Simulation summary

formula & symmetry & system & functional & result \\
\hline
Co5Si2B & I4/mcm, #140 & - & PBE & net magnetic moment 0.45 μB per atom \\
intermetallic Li6Pt2Sn & P6/mmm, #191 & - & r²SCAN & volume 14.6 Å³ per atom \\
bismuth molybdenum fluoride (BiMoF6) & Fm-3m, #225 & - & r²SCAN & net magnetic moment 0.38 μB per atom \\
palladium tin iodide (PdSnI6) & P-31c, #163 & - & r2SCAN+rVV10 & density 5.79 g/cm³; energy above competing phases 123 meV/atom; cohesive energy 2.31 eV/atom; states at Fermi level 0.30 per eV per atom \\
sodium silver arsenide (Na2AgAs) & Cmcm, #63 & - & HSEsol & formation energy -0.42 eV per atom \\
Ca2EuSbO6 & R3, #146 & - & the free ion's multiplets & free f ion's effective moment at 300 K 3.1 μB \\
calcium copper sulfide (CaCu2S2) & I4_1/amd, #141 & compare: structure & LDA against the same structure & energy in LDA above the lower structure in its try's report 123 meV per atom \\
nickel manganese chromium selenide (NiMn2Cr2Se6) & C2/m, #12 & - & r²SCAN & density 5.69 g/cm³; energy above competing phases 48 meV/atom; cohesive energy 3.78 eV/atom \\